Calculated properties

hexagonal Mg7 Sn1 (P-6m2) | WC (remark: doubtful) | density of electronic states g(E) within roughly 0.2 eV on either side of the Fermi level: 0.458 states/eV per atom